Crystal, Symmetry, Theory, Maximum local magnetic moment [μ_B], Js [T], Absolute value of the spin polarization at EF [%], Energy of the lowest non-ferromagnetic order relative to the ferromagnetic state [meV per magnetic atom]
monoclinic Fe1 Mn3 Y2, C2/m, PBE, 2.34, 0.40, 23, -78